Computed values

With r²SCAN, we obtain for orthorhombic BaRhSi (space group No. 62) a mean absorption cross section per unit volume of a small sphere in water at wavelengths from 400 to 700 nm of 19.7 μm² per μm³.